We ran r2SCAN+D3(BJ)-ATM on Zr2Te4SeS (No. 6) and found that its volume is 27 Å³/atom.
When Zr3HfCN3 (Amm2) is calculated with PBEsol, the density of states within about 0.2 eV of the Fermi level is 0.274 states/eV per atom, the shear modulus (Hill average) is 172.3 GPa, the Young's modulus (Hill average) is 424.6 GPa, the Poisson's ratio (Hill average) is 0.232, the longitudinal speed of sound in a polycrystal is 7.489 km/s and the transverse speed of sound in a polycrystal is 4.424 km/s.
When AlGaCu (No. 216) is calculated with r2SCAN+rVV10, the density of states within about 0.2 eV of the Fermi level is 0.254 states/eV per atom and the mean Fermi velocity is 12.55 10⁵ m/s.
We ran HISS on GaAlAuPt3Mg4 (No. 1) and found that its volume is 18 Å³/atom.